TiCo8 (I4/mmm) | r²SCAN (remark: doubtful) | net magnetic moment: 1.35 μB per atom